Formula & Symmetry & experimental value & Functional & Result \\
\hline
monoclinic Rb3IrBr6 & P21/c & - & r2SCAN+rVV10 & density ρ 4.51 g cm⁻³; E_coh per atom 3.22 eV atom⁻¹ \\
tetragonal FeCo2B & I-4 & - & DFT-PBE & density ρ 8.12 g cm⁻³; formation energy with respect to competing phases 39 meV per atom; E_coh per atom 5.49 eV atom⁻¹; density of states at the Fermi energy 0.89 per eV per atom \\
monoclinic CrNb2Se4 & C2/m & - & DFT-PBE & density ρ 6.65 g cm⁻³; formation energy with respect to competing phases 56 meV per atom; E_coh per atom 4.83 eV atom⁻¹; density of states at the Fermi energy 0.41 per eV per atom \\
Ag2HgP2 & C2/m & - & r2SCAN+rVV10 & density ρ 7.61 g cm⁻³; E_coh per atom 2.79 eV atom⁻¹; density of states at the Fermi energy 0.043 per eV per atom \\
tetragonal Tl2SnTe5 & I4/mcm & density = 7.4 g/cm³ (tetragonal, X-ray density) & r2SCAN+rVV10 & density ρ 7.24 g cm⁻³; formation energy with respect to competing phases -1 meV per atom; E_coh per atom 2.82 eV atom⁻¹; density of states at the Fermi energy 0.02 per eV per atom \\
hexagonal Nd3Mn4Rh9B2 & P6/mmm & - & DFT-r2SCAN & density ρ 9.17 g cm⁻³; formation energy with respect to competing phases 12 meV per atom; density of states at the Fermi energy 0.44 per eV per atom \\
orthorhombic GdAu3 & Pmmn & - & DFT-r2SCAN & density ρ 15.31 g cm⁻³; formation energy with respect to competing phases -36 meV per atom; E_coh per atom 4.29 eV atom⁻¹; density of states at the Fermi energy 0.32 per eV per atom \\
monoclinic Mn(BF4)F2 & P21 & - & r2SCAN+U+rVV10 & density ρ 3.26 g cm⁻³; formation energy with respect to competing phases 24 meV per atom \\